Crystal, Space group, Theory, Result
Br6 H2 Re1, P21/c, r²SCAN+rVV10 shifted to the HSE06 gap, refractive index at 589 nm (along b) 2.20; refractive index at 589 nm (at 53° from c) 2.25; refractive index at 589 nm (at 27° from a) 2.69
Fe1 H6 Li1 Na3, R-3m, r²SCAN shifted to the HSE06 gap, refractive index at 589 nm (across c) 1.74; refractive index at 589 nm (along c) 1.76
BaLu2PdO5, P4/mbm, r²SCAN shifted to the HSE06 gap, refractive index at 589 nm (across c) 2.20; refractive index at 589 nm (along c) 2.32
Ag1 La1 O7 Ta2, I-4m2, r²SCAN shifted to the HSE06 gap, refractive index at 589 nm (across c) 2.03; refractive index at 589 nm (along c) 2.15
Br8 Li2 Sn1 Th1, P-1, r²SCAN+rVV10 shifted to the HSE06 gap, refractive index at 589 nm (at 30° from b) 1.97; refractive index at 589 nm (at 38° from a) 2.06; refractive index at 589 nm (at 11° from c) 2.10
NASICON-type CsHf2(PO4)3, -, r²SCAN shifted to the HSE06 gap, refractive index at 589 nm (across c) 1.68; refractive index at 589 nm (along c) 1.70
K1 Na1 Pa1 Te3, P21/m, r²SCAN+rVV10 shifted to the HSE06 gap, refractive index at 589 nm (at 36° from a) 2.43; refractive index at 589 nm (at 42° from b) 2.64; refractive index at 589 nm (at 48° from b) 2.69
Li4PbCoO6, C2, r²SCAN+U shifted to the HSE06 gap, refractive index at 589 nm (perpendicular to the ab plane) 2.29; refractive index at 589 nm (along a) 2.44; refractive index at 589 nm (along b) 2.47
Cl6 I1 Mo1 Se6, P-1, r²SCAN+U+rVV10 shifted to the HSE06 gap, refractive index at 589 nm (at 25° from c) 2.50; refractive index at 589 nm (at 25° from b) 2.74; refractive index at 589 nm (at 12° from a) 3.75
Cu1 K1 Na4 O2 Se1, P4/mmm, r²SCAN shifted to the HSE06 gap, refractive index at 589 nm (across c) 1.87; refractive index at 589 nm (along c) 1.92
Ag1 O5 Se2, Pbcn, r²SCAN shifted to the HSE06 gap, refractive index at 589 nm (along a) 2.41; refractive index at 589 nm (along b) 2.48; refractive index at 589 nm (along c) 2.33
C8H11BF4N6O2, P-1, r²SCAN+rVV10 shifted to the HSE06 gap, refractive index at 589 nm (at 43° from a) 1.46; refractive index at 589 nm (at 63° from b) 1.76; refractive index at 589 nm (at 27° from b) 1.97
Cs1 F6 Na1 Nb1, P-31c, r²SCAN shifted to the HSE06 gap, refractive index at 589 nm (across c) 1.43; refractive index at 589 nm (along c) 1.42
Ca1 Ir1 O6 Sr3, R-3c, r²SCAN shifted to the HSE06 gap, refractive index at 589 nm (across c) 1.25; refractive index at 589 nm (along c) 1.49
C20H15BrN2OS, P-1, r²SCAN+rVV10 shifted to the HSE06 gap, refractive index at 589 nm (at 40° from b) 1.80; refractive index at 589 nm (at 43° from a) 1.91; refractive index at 589 nm (at 49° from a) 2.05
As2 O8 Sr1 Zr1, P-3m1, r²SCAN shifted to the HSE06 gap, refractive index at 589 nm (across c) 1.75; refractive index at 589 nm (along c) 1.80
I4 Ir1, C2/m, r²SCAN+rVV10 shifted to the HSE06 gap, refractive index at 589 nm (at 29° from a) 2.63; refractive index at 589 nm (along b) 2.65; refractive index at 589 nm (at 14° from c) 3.26
Cu3 I2 O6 Te2, C2/m, r²SCAN+rVV10 shifted to the HSE06 gap, refractive index at 589 nm (at 44° from a) 2.01; refractive index at 589 nm (at 29° from c) 2.50; refractive index at 589 nm (along b) 2.67
C10H7F3N2O2, P21, r²SCAN+rVV10 shifted to the HSE06 gap, refractive index at 589 nm (nearly perpendicular to the bc plane) 1.51; refractive index at 589 nm (at 4° from c) 1.68; refractive index at 589 nm (along b) 1.81
Ge1 S1 Sb1, Pnna, r²SCAN+rVV10 shifted to the HSE06 gap, refractive index at 589 nm (along a) 3.84; refractive index at 589 nm (along b) 3.87; refractive index at 589 nm (along c) 3.73
Bi1 Cd1 Cl6 Fr1, P312, r²SCAN shifted to the HSE06 gap + spin-orbit coupling, refractive index at 589 nm (across c) 1.87; refractive index at 589 nm (along c) 1.85
Bi1 Cu1 Sr1 Te3, P21/m, r²SCAN+rVV10 shifted to the HSE06 gap, refractive index at 589 nm (at 20° from a) 3.94; refractive index at 589 nm (along b) 4.19; refractive index at 589 nm (at 32° from c) 4.39
KCeTe2, R-3m, r²SCAN+rVV10 shifted to the HSE06 gap, refractive index at 589 nm (across c) 2.48; refractive index at 589 nm (along c) 2.30
Rb1 S8 Sc5, C2/m, r²SCAN shifted to the HSE06 gap, refractive index at 589 nm (at 18° from c) 2.55; refractive index at 589 nm (at 32° from a) 2.64; refractive index at 589 nm (along b) 2.71
Cr1 N4 Sr3, Pbca, r²SCAN shifted to the HSE06 gap, refractive index at 589 nm (along a) 2.59; refractive index at 589 nm (along b) 2.61; refractive index at 589 nm (along c) 2.64
In1 Se1 Te1 Y1, R3m, r²SCAN+rVV10 shifted to the HSE06 gap, refractive index at 589 nm (across c) 3.50; refractive index at 589 nm (along c) 4.00
Zn(HSeO3)2·4H2O, C2/c, r²SCAN+rVV10 shifted to the HSE06 gap, refractive index at 589 nm (along b) 1.59; refractive index at 589 nm (at 21° from a) 1.63; refractive index at 589 nm (at 16° from c) 1.67
K1 Pa1 Pt1 S3, Cmcm, r²SCAN shifted to the HSE06 gap, refractive index at 589 nm (along a) 3.25; refractive index at 589 nm (along b) 2.72; refractive index at 589 nm (along c) 4.93
Br5 Ca1 Cs1 K2, Immm, r²SCAN+rVV10 shifted to the HSE06 gap, refractive index at 589 nm (along a) 1.69; refractive index at 589 nm (along b) 1.67; refractive index at 589 nm (along c) 1.68
Cm(IO3)3, P21/c, r²SCAN shifted to the HSE06 gap, refractive index at 589 nm (along b) 1.95; refractive index at 589 nm (at 38° from c) 2.00; refractive index at 589 nm (at 48° from a) 2.05
Au2 Bi2 Cs3 K1, Pm, r²SCAN+rVV10 shifted to the HSE06 gap, refractive index at 589 nm (at 24° from a) 2.83; refractive index at 589 nm (along b) 4.15; refractive index at 589 nm (at 45° from c) 4.43
Cu2S, P43212, r²SCAN shifted to the HSE06 gap, refractive index at 589 nm (across c) 3.81; refractive index at 589 nm (along c) 3.80